Calculated properties

a free-standing (011) film of 8 cation layers cut from monoclinic (P21/c) Hf0.5Zr0.5O2, Hf and Zr in alternate planes, at -3% biaxial strain, bare by HSE06 on r²SCAN+rVV10 geometries (remark: not checked against measurements; the k-mesh can miss a band edge) → IP (surface with the higher vacuum level) 8.03 eV, E_vac − E_VBM at the surface with the lower E_vac 7.93 eV, depth of the conduction band minimum below the higher of the two surface vacuum levels 2.58 eV, electron affinity of the surface with the lower vacuum level 2.49 eV, computed band gap (counting any surface states) 5.45 eV
a free-standing (112) film of 8 cation layers cut from tetragonal (P42/nmc) ZrO2, indexed on a 3.6 × 3.6 × 5.2 Å cell, bare by one-shot HSE06 on r²SCAN+rVV10 orbitals and geometries (remark: not checked against measurements; it may have no barrier to the lower form; only metastable; the k-mesh can miss a band edge) → ionization energy averaged over both surfaces 6.32 eV, electron affinity referenced to the mean vacuum level of the two surfaces 1.19 eV, computed band gap (counting any surface states) 5.13 eV
unsupported 7-cation-layer HfO2 (001) slab cleaved from the tetragonal P42/nmc phase, indexed on a 3.6 × 3.6 × 5.2 Å cell, bare by HSE06 on r²SCAN+rVV10 geometries (remark: this method missed its lab check; the k-mesh can miss a band edge) → ionization energy (IE) from the bulk VBM to the mean vacuum level of the two faces 9.07 eV
a free-standing (10-10) film of 6 cation layers cut from wurtzite (P63mc) ZnO, 2×1 cell, with 2 × (O replaced by 2 F) on each face per 34 Å² cell by r²SCAN+rVV10 (remark: the same calculation in HSE06 missed its lab check; the k-mesh can miss a band edge) → ionization energy (IE) from the bulk VBM to the mean vacuum level of the two faces 7.95 eV
a free-standing (112) film of 6 cation layers cut from anatase (I41/amd) TiO2, with 3 H2O taken up on each face per 29 Å² cell by one-shot HSE06 on r²SCAN+rVV10 orbitals and geometries (remark: this method missed its lab check; some molecules are loosely bound and turn easily; sensitive to the arrangement of H; the k-mesh can miss a band edge) → ionization energy (IE) from the bulk VBM to the mean vacuum level of the two faces 7.76 eV
a free-standing (110) film of 3 cation layers cut from cubic (fluorite, Fm-3m) CeO2, bare by HSE06 on r²SCAN+rVV10 geometries (remark: this method missed its lab check; the k-mesh can miss a band edge) → ionization energy (IE) from the bulk VBM to the mean vacuum level of the two faces 5.92 eV
free-standing rutile (P42/mnm) SnO2(110) slab with 4 cation layers, bare by one-shot HSE06 on r²SCAN+rVV10 orbitals and geometries (remark: this method missed its lab check; the k-mesh can miss a band edge) → ionization energy (IE) from the bulk VBM to the mean vacuum level of the two faces 9.19 eV
unsupported (11-20) slab of corundum-type α-Ga2O3 (space group R-3c) containing 2 cation layers, indexed on a 5.0 × 5.0 × 13.4 Å cell, bare by r²SCAN+rVV10 (remark: not checked against measurements; it may have no barrier to the lower form; only metastable; the k-mesh can miss a band edge) → ionization energy averaged over both surfaces 7.21 eV, electron affinity referenced to the mean vacuum level of the two surfaces 5.14 eV, computed band gap (counting any surface states) 2.07 eV